DFT results

1. Fe3Rh (space group R-3m): DFT (PBEsol) density of states within about 0.2 eV of the Fermi level 0.912 states/eV per atom, mean Fermi velocity 3.658 10⁵ m/s, spin polarisation near the Fermi level -1.14 %, largest spin moment on one atom 2.518 μB
2. ordered Sn0.25Ge0.75 (space group P-4m2), ε_[110] = +1%, uniaxial: DFT-LDA density of states within about 0.2 eV of the Fermi level 0.053 states/eV per atom, energy relative to the unstrained cell 0.572 meV/atom, uniaxial stress, positive in tension 0.737 GPa
3. MoP (space group P-6m2), at 4.5 GPa: r2SCAN+rVV10 density of states within about 0.2 eV of the Fermi level 0.353 states/eV per atom, mean Fermi velocity 6.677 10⁵ m/s, Drude plasma energy (mean over directions) 5.644 eV, Drude plasma energy (in the basal plane) 5.315 eV, Drude plasma energy (along c) 6.252 eV, resistivity times mean free path, ρλ (mean over directions) 11.29 10⁻¹⁶ Ω m²
4. L12 AuAg3 (space group Pm-3m): DFT (PBEsol) density of states within about 0.2 eV of the Fermi level 0.307 states/eV per atom
5. Pd3Au3Sn2 (space group R3m): DFT (PBE) density of states within about 0.2 eV of the Fermi level 0.443 states/eV per atom
6. WCrGe2Si2 (space group Amm2): DFT-LDA (remark: doubtful) density of states within about 0.2 eV of the Fermi level 0.161 states/eV per atom
7. RbB2C6 (space group Amm2): PW91 density of states within about 0.2 eV of the Fermi level 0.231 states/eV per atom
8. NiCuIn (space group P3m1): DFT-LDA density of states within about 0.2 eV of the Fermi level 0.449 states/eV per atom